Calculated properties

rev-vdW-DF2 gives the band of the O-H stretch of weakly hydrogen-bonded OH bonded to Si (the lower in wavenumber of 2 such; 4 modes per cell) at the reacting site before the step O-H* + RuCpEt(CO)2 → O-Ru(C5H5)(CO)2* + C2H6 on hydroxylated α-cristobalite SiO2(101) (single silanols, 4.9 OH/nm²) (1.6 nm² supercell) (remark: such values missed their lab check in r2SCAN+rVV10) a mean harmonic wavenumber weighted by IR intensity of 3538 1/cm. r²SCAN+rVV10 gives the band of the antisymmetric N-H stretch of weakly hydrogen-bonded NH2 bonded to Si (one mode per cell) at the reacting site before the step N-HfCl(NH2)2* + NH3 → N-Hf(NH2)3* + HCl (earlier: HfCl4 binds at N-H and loses Cl as HCl, then NH3 replaces the grafted group's Cl with NH2, releasing HCl (twice)) on β-Si3N4(0001) surface terminated with 6.0 NH2 and 6.0 NH per nm² (1.5 nm² supercell) (remark: such values missed their lab check in r2SCAN+rVV10) a wave number (harmonic) of 3591 1/cm and a harmonic frequency with H replaced by D of 2645 1/cm. PBEsol predicts that the band of the Hf-O stretch of O bonded to three Hf and Mo (mixed with the Hf-O stretch of O bonded to Hf and Mo; Mo-O stretch of O bonded to three Hf and Mo; one mode per cell) at the reacting site before the step O-H* + O-MoO2Cl* → (O)2MoO2* + HCl (earlier: MoO2Cl2 binds at O-H and loses Cl as HCl) on hydroxylated monoclinic HfO2(-111) with terminal and bridging OH densities of 2.3 and 2.3 nm⁻² respectively (1.3 nm² supercell) (remark: such values missed their lab check in r2SCAN+rVV10; other bonds also changed, which the equation doesn't show; less sure, as it couples to atoms that were held) has a wave number (harmonic) of 525 1/cm. PBEsol gives the band of the skeletal bend at C bonded to O and Ru (mixed with the skeletal bend at Ru bonded to C and 9 Ru; 2 modes per cell) at the reacting site before the step W(CO)5* → W(CO)4* + CO* (earlier: W(CO)6 dissociates at its bond to CO) on bare Ru(0001) (1.0 nm² cell) (remark: such values missed their lab check in r2SCAN+rVV10) a mean harmonic wavenumber weighted by IR intensity of 416 1/cm. rev-vdW-DF2 gives the band of the antisymmetric Mo-C stretch of C bonded to three Mo and O (mixed with the skeletal bend at C bonded to three Mo and O; one mode per cell) at the reacting site after the step CoCp(CO)2 → Co(C5H5)(CO)* + CO* on Mo(110) (clean) (1.1 nm² supercell) (remark: such values missed their lab check in r2SCAN+rVV10; the product may have lower forms) a wave number (harmonic) of 316 1/cm. RPBE at r²SCAN's lattice predicts that Mg on In's site next to N on P's site in zinc-blende InP (space group F-43m) (charge -1, C3v symmetry, local vibrational mode: the 2nd highest of 4, 2-fold degenerate) has a harmonic frequency calculated in the 64-atom host supercell with one k-point of 439 1/cm. rev-vdW-DF2 predicts that the band of the symmetric stretch of H bonded to two B (the higher in wavenumber of 2 such; one mode per cell) at the reacting site after the step Si-H* + B2H6 → Si-B2H5* + H2 on Si(100)-(2×1) with the dangling bond of each dimer atom saturated by H (1.2 nm² supercell) (remark: the product may have lower forms) has a wave number (harmonic) of 2104 1/cm.